First-principles data

According to LAK on r²SCAN geometries, an In atom (neighbours O at 2.08, 2.11, 2.15, 2.19 and 2.44 Å; nearest metal Ga at 3.15 Å; 4.59 Å from the defect) at an O vacancy (charge +1; the missing O was bonded to 4 Ga; nearest metals Ga at 1.9 Å, Ga at 2.1 Å, Ga at 2.4 Å, Ga at 2.4 Å and Ga at 3.2 Å) in amorphous In-Ga oxide (In:Ga = 1:5) (remark: a learned potential made the glass; this form is never the stable one in HSE06) has a s-channel spin population in the atom's projector augmented-wave sphere of 0.007 electrons, a p component of the local spin magnetization in the PAW sphere of 0.003 electrons and an atomic d spin population ρd within the PAW radius of 0.001 electrons.